First-principles data

[DFT-r2SCAN] CuPo (F-43m, cubic) (remark: without LO-TO splitting): ω_max(Γ) = 164 1/cm